Calculated properties

Calculations on Zn-V co-doped wurtzite AlN with 4.17% Zn and 2.08% V on the cation sites (stress-free, one quasi-random Al45Zn2VN48 cell, lowest unconstrained path found for polarization reversal in 48 formula units) with HSE06 on r2SCAN+rVV10 geometries yield a calculated E_gap (at the transition state) of 2.54 eV.

With HSE06 on r2SCAN+rVV10 geometries, we obtain for polar orthorhombic (Pca21) ZrO2 with Ge on 3.12% of the cation sites (stress-free, one quasi-random Zr31GeO64 cell, uniform polarization reversal with the polar and spacer layers swapping roles) a calculated E_gap (at the transition state) of 5.75 eV.

Calculations on the noncentrosymmetric orthorhombic Pca2₁ polymorph of Hf0.5Zr0.5O2 ((011) film at +2% biaxial strain, one quasi-random Hf16Zr16O64 cell) with HSE06 on r2SCAN+rVV10 geometries (remark: not checked against measurements) yield a calculated E_gap of 5.67 eV.

Calculations on monoclinic (P21/c) ZrO2 with La on 12.5% of the cation sites and compensating vacancies on 3.12% of the O sites (clamped to the polar phase's (001) plane at 0% biaxial strain, in its own lowest orientation, one quasi-random Zr28La4O62 cell) with HSE06 on r2SCAN+rVV10 geometries (remark: not checked against measurements) yield a calculated E_gap (counting any defect levels) of 5.13 eV.

Calculations on the antipolar Pbca phase of ZrO2 with Ba substituted on 3.12% of the cation sites and 1.56% of the O sites vacant for charge compensation (clamped to the polar phase's (111) plane at +2% biaxial strain, in its own lowest orientation, one quasi-random Zr31BaO63 cell) with HSE06 on r2SCAN+rVV10 geometries (remark: not checked against measurements) yield a calculated E_gap (counting any defect levels) of 5.23 eV.

Calculations on ZrO2:Si (6.25 cat%) in the monoclinic P21/c phase (clamped to the polar phase's (001) plane at -2% biaxial strain, in its own lowest orientation, one quasi-random Zr30Si2O64 cell) with HSE06 on r2SCAN+rVV10 geometries (remark: not checked against measurements; the monoclinic phase is strongly distorted) yield a calculated E_gap (counting any defect levels) of 5.64 eV.

With HSE06 on r2SCAN+rVV10 geometries, we obtain for Y- and Ta-codoped o-ZrO2 (Pca2₁), Y at 6.25% and Ta at 6.25% of the cation sublattice ((001) film at +2% biaxial strain, one quasi-random Zr28Y2Ta2O64 cell, uniform polarization reversal with the polar and spacer layers swapping roles) a calculated E_gap (at the transition state) of 5.41 eV.

Calculations on graphitic-like hexagonal GaN (planarity enforced) with all-Sc cation columns along c making up 50% of the cation sites (stress-free, Ga24Sc24N48 cell) with HSE06 on r2SCAN+rVV10 geometries (remark: this method missed its lab check) yield a calculated E_gap (counting any defect levels) of 2.54 eV.

With HSE06 on r2SCAN+rVV10 geometries, we obtain for wurtzite GaN with Sr on 8.33% of the cation sites and Zr on 8.33% of the cation sites (stress-free, one quasi-random Ga40Sr4Zr4N48 cell, lowest unconstrained path found for polarization reversal in 48 formula units) a calculated E_gap (at the transition state) of 2.71 eV.

With HSE06 on r2SCAN+rVV10 geometries, we obtain for tetragonal Hf0.5Zr0.5O2 in P42/nmc with Y at 6.25% and Ga at 6.25% of the cation sites and O vacancies at 3.12% of the O sites for charge neutrality (stress-free, one quasi-random Hf14Zr14Y2Ga2O62 cell) (remark: not checked against measurements) a calculated E_gap (counting any defect levels) of 5.68 eV.

With hybrid DFT (HSE06), we obtain for monoclinic (P21/c) ZrO2 with Al on 3.12% and Y on 3.12% of cation sites and compensating vacancies on 1.56% of O sites (stress-free, one quasi-random Zr30AlYO63 cell) (remark: not checked against measurements) a calculated E_gap (counting any defect levels) of 5.24 eV.

Calculations on P21/c Hf0.5Zr0.5O2 with 6.25% of the cations replaced by Al and 6.25% by Ta (stress-free, one quasi-random Hf14Zr14Al2Ta2O64 cell) with DFT (r2SCAN) (remark: not checked against measurements) yield a calculated E_gap (counting any defect levels) of 4.08 eV.

Calculations on anatase-type TiO2 with Ti-site co-doping by 1 Ca and 2 Ta per 8 formula units (lowest arrangement found, stress-free, space group P1) with DD-PBE0 on r2SCAN+rVV10 geometries (remark: not checked against measurements) yield a calculated E_gap of 3.74 eV.

Calculations on Mn-doped tetragonal (P42/nmc) ZrO2 with Mn on 9.38% of cation sites and compensating vacancies on 4.69% of O sites (stress-free, one quasi-random Zr29Mn3O61 cell) with HSE06 on r2SCAN+rVV10 geometries (remark: not checked against measurements; an electronic state is unsure) yield a calculated E_gap (counting any defect levels) of 3.70 eV.

Calculations on polar orthorhombic (Pca21) HfO2 with Al on 6.25% of the cation sites and F on 3.12% of the anion sites (stress-free, one quasi-random Hf30Al2O62F2 cell) with hybrid DFT (HSE06) (remark: not checked against measurements) yield a calculated E_gap (counting any defect levels) of 6.15 eV.

With HSE06 on r2SCAN+rVV10 geometries, we obtain for wurtzite GaN alloyed with Lu at 4.17% of the cation sites (stress-free, one quasi-random Ga46Lu2N48 cell, uniform polarization reversal through the layered hexagonal structure) a calculated E_gap (at the transition state) of 2.67 eV.